Calculations on a C atom (bonded to 3 H and C; C-C 1.49 Å) of intact adsorbed acetylacetone (enol) on hydroxylated m-HfO$_2$(-111) surface with terminal OH, bridging OH and H$_2$O coverages of 2.3, 2.3 and 2.3 nm⁻² (surface coverage 0.76 nm⁻²) with r2SCAN+rVV10 (remark: at best metastable, as a reacted form is lower) yield a bond distance R(C–H) of 1.09 Å and a perpendicular height above the outermost heavy atom of the adsorbate-free substrate of 1.4 Å.